Simulation summary

Task: estimate the PBEsol, with HSE06's band energies result for ZnH2 (zinc hydride) [P4_2/mnm, No. 136] (carriers: electrons).
Answer: acoustic-mode share of the resistance to electron transport, to the nearest 5 percent 30 % and n-type density-of-states effective mass from HSE06 bands 0.56 m0

Task: estimate the PBEsol, with HSE06's band energies result for In2GaAlP4 [I-42m] (carriers: electrons).
Answer: acoustic-mode share of the resistance to electron transport, to the nearest 5 percent 5 % and n-type density-of-states effective mass from HSE06 bands 0.20 m0

Q: What does PBEsol, with HSE06's band energies give for PtZnS2 [P4_2/mmc, No. 131] (carriers: both)?
A: The acoustic-mode share of the resistance to electron transport, to the nearest 5 percent is 0.00 % and the n-type density-of-states effective mass from HSE06 bands is 0.90 m0.

Task: estimate the PBEsol, with HSE06's band energies result for corundum-type indium sulfide.
Answer: acoustic-mode share of the resistance to electron transport, to the nearest 5 percent 0.00 %, electron transport lifetime τtr 61 fs, μe (best axis, full e–ph matrix elements) 940 cm²/(V s), thermopower magnitude at an electron density of 10¹⁸ cm⁻³ from the same model 180 μV K⁻¹, n-type density-of-states effective mass from HSE06 bands 0.11 m0 and basal-plane electron mobility (tetragonal, trigonal or hexagonal crystal) 940 cm²/(V s)

Q: What does PBEsol, with HSE06's band energies give for hexagonal lanthanum oxide [P-3m1, No. 164] (carriers: electrons)?
A: The acoustic-mode share of the resistance to electron transport, to the nearest 5 percent is 0.00 % and the n-type density-of-states effective mass from HSE06 bands is 1.89 m0.

Q: What does PBEsol, with HSE06's band energies give for ordered In1.5Al0.5O3 [R-3, No. 148] (carriers: electrons)?
A: The acoustic-mode share of the resistance to electron transport, to the nearest 5 percent is 0.00 % and the n-type density-of-states effective mass from HSE06 bands is 0.26 m0.

Q: What does PBEsol, with HSE06's band energies give for rutile germanium dioxide [P4_2/mnm, No. 136] (carriers: electrons)?
A: The acoustic-mode share of the resistance to electron transport, to the nearest 5 percent is 5 % and the n-type density-of-states effective mass from HSE06 bands is 0.28 m0.

Task: estimate the PBEsol, with HSE06's band energies result for 3R-silver aluminate (carriers: electrons).
Answer: acoustic-mode share of the resistance to electron transport, to the nearest 5 percent 15 % and n-type density-of-states effective mass from HSE06 bands 0.64 m0

Task: estimate the PBEsol, with HSE06's band energies result for HgAg2SiTeS3 [Cm, No. 8].
Answer: acoustic-mode share of the resistance to electron transport, to the nearest 5 percent 5 %, electron transport lifetime τtr 41 fs, μe (best axis, full e–ph matrix elements) 350 cm²/(V s), thermopower magnitude at an electron density of 10¹⁸ cm⁻³ from the same model 290 μV K⁻¹, n-type density-of-states effective mass from HSE06 bands 0.24 m0 and weighted electron mobility μ(m*_DOS/me)^(3/2) 35 cm²/(V s)

Task: estimate the PBEsol, with HSE06's band energies result for SiC (silicon carbide) [P4_2/mnm, No. 136] (carriers: electrons).
Answer: acoustic-mode share of the resistance to electron transport, to the nearest 5 percent 15 % and n-type density-of-states effective mass from HSE06 bands 0.57 m0

Task: estimate the PBEsol, with HSE06's band energies result for beta-GaInO3.
Answer: acoustic-mode share of the resistance to electron transport, to the nearest 5 percent 0.00 %, electron transport lifetime τtr 42 fs, μe (best axis, full e–ph matrix elements) 340 cm²/(V s), thermopower magnitude at an electron density of 10¹⁸ cm⁻³ from the same model 270 μV K⁻¹, n-type density-of-states effective mass from HSE06 bands 0.26 m0 and weighted electron mobility μ(m*_DOS/me)^(3/2) 36 cm²/(V s)

Q: What does PBEsol, with HSE06's band energies give for ZnCd2Se2S [Cmc2_1, No. 36]?
A: The acoustic-mode share of the resistance to electron transport, to the nearest 5 percent is 0.00 %, the electron transport lifetime τtr is 53 fs, the μe (best axis, full e–ph matrix elements) is 640 cm²/(V s), the thermopower magnitude at an electron density of 10¹⁸ cm⁻³ from the same model is 220 μV K⁻¹, the n-type density-of-states effective mass from HSE06 bands is 0.14 m0 and the weighted electron mobility μ(m*_DOS/me)^(3/2) is 33 cm²/(V s).